Computed values

Formula	Symmetry	Functional	Result	lab value
lanthanum stannate	Fd-3m	DFT-HSE06	electronic permittivity 3.97; lowest optical vibration at Γ 64 cm⁻¹; highest vibration at Γ, with the longitudinal shift 699 cm⁻¹	-
BiLuSrBaO₆	Pc	DFT-r2SCAN	electronic permittivity 4.51; lowest optical vibration at Γ 71 cm⁻¹; highest vibration at Γ, with the longitudinal shift 675 cm⁻¹; lowest polar vibration 71 cm⁻¹; static birefringence 0.234	-
Dy₂TeS₂	Immm	DFT-HSE06	electronic permittivity 5.88; lowest optical vibration at Γ 35 cm⁻¹; highest vibration at Γ, with the longitudinal shift 338 cm⁻¹	-
LiInGe2Se6	Cc	HSEsol	electronic permittivity 5.79; lowest optical vibration at Γ 35 cm⁻¹; highest vibration at Γ, with the longitudinal shift 333 cm⁻¹	-
1:2 ordered perovskite barium magnesium tantalate	-	DFT-r2SCAN	electronic permittivity 4.26; lowest optical vibration at Γ 100 cm⁻¹; highest vibration at Γ, with the longitudinal shift 812 cm⁻¹	-
Pb₂TeBr₂	C2/m	HSEsol	electronic permittivity 6.76; lowest optical vibration 3 cm⁻¹; top vibration frequency 154.3 cm⁻¹	-
NiGeB₂O₆	R-3	HSE06, on the structure from r2SCAN+U	electronic permittivity 3.46	-
FeLa₂LiO₆	R-3	HSE06, on the structure from r2SCAN	electronic permittivity 5.60	-
Mg(IO₃)₂·H₂O	P2₁/c	r2SCAN0	electronic permittivity 2.76; lowest optical vibration at Γ -19 cm⁻¹; highest vibration at Γ, with the longitudinal shift 3803 cm⁻¹	-
CrVO4-type indium vanadate	-	DFT-r2SCAN	electronic permittivity 3.86; lowest optical vibration at Γ 108 cm⁻¹; highest vibration at Γ, with the longitudinal shift 1008 cm⁻¹	-
geikielite (magnesium titanate)	R-3	DFT-HSE06	electronic permittivity 4.10; lowest optical vibration at Γ 224 cm⁻¹; highest vibration at Γ, with the longitudinal shift 829 cm⁻¹	-
AlY₃O₆	Cmc2₁	DFT-HSE06	electronic permittivity 3.52; lowest optical vibration at Γ 101 cm⁻¹; highest vibration at Γ, with the longitudinal shift 804 cm⁻¹	-
CaNa₂P₄O₁₂	P4/nbm	DFT-r2SCAN	electronic permittivity 2.50; lowest optical vibration at Γ 50 cm⁻¹; highest vibration at Γ, with the longitudinal shift 1354 cm⁻¹	-
BeZnO₂	I-42d	HSEsol	electronic permittivity 3.43; lowest optical vibration at Γ 180 cm⁻¹; highest vibration at Γ, with the longitudinal shift 926 cm⁻¹	-
BaCaDy4O8	Pmc21	PBE0	electronic permittivity 3.78; lowest optical vibration at Γ 42 cm⁻¹; highest vibration at Γ, with the longitudinal shift 655 cm⁻¹	-
CaLu2O4	Cmcm	PBE0	electronic permittivity 3.69; lowest optical vibration at Γ 33 cm⁻¹; highest vibration at Γ, with the longitudinal shift 627 cm⁻¹	-
AgHg2BS4	Pmn21	r2SCANh	electronic permittivity 7.30; lowest optical vibration at Γ 21 cm⁻¹; highest vibration at Γ, with the longitudinal shift 648 cm⁻¹	-
TlFeMo2O8	Pnma	HSE06, on the structure from r2SCAN+U	electronic permittivity 3.93	-
SnS2	Fd-3m	DFT-r2SCAN	electronic permittivity 6.45	SnS2 (P-3m1): electronic permittivity 7.6 (in the basal plane, infrared reflectivity)
ordered Ge₀.₇₅Si₀.₂₅	P-4m2	r2SCANh	electronic permittivity 13.56; lowest optical vibration at Γ 99 cm⁻¹; highest vibration at Γ, with the longitudinal shift 410 cm⁻¹	-
wollastonite (calcium metasilicate)	P-1	r2SCANh	electronic permittivity 2.64; lowest optical vibration at Γ 82 cm⁻¹; highest vibration at Γ, with the longitudinal shift 1149 cm⁻¹	-
N-niobium pentoxide	C2/m	r2SCANh	electronic permittivity 4.59; lowest optical vibration at Γ -103 cm⁻¹; highest vibration at Γ, with the longitudinal shift 1038 cm⁻¹	-
potassium tetrabromoindate	Pnna	r2SCANh	electronic permittivity 2.84; lowest optical vibration at Γ 18 cm⁻¹; highest vibration at Γ, with the longitudinal shift 253 cm⁻¹	-
Ca2GeO4	Pnma	PBE0	electronic permittivity 2.86; lowest optical vibration at Γ 71 cm⁻¹; highest vibration at Γ, with the longitudinal shift 820 cm⁻¹	-